First-principles data

According to hybrid DFT (HSE06), SrZnOTe (P63mc) has a volume per atom of 23.6 A^3/atom. According to SevenNet-0 (machine-learned potential), trigonal HfTiNbN3 (P3m1) has a volume per atom of 10.8 A^3/atom.